DFT results

LaB3O6 [C2/c], holes by HSE06 + SOC → (S²σ/τ)_max at room temperature 19 ×10¹⁰ W/(m K² s), (S²σ/τ)_max at T = 600 K 28 ×10¹⁰ W/(m K² s), (S²σ/τ)_max at T = 900 K 31 ×10¹⁰ W/(m K² s)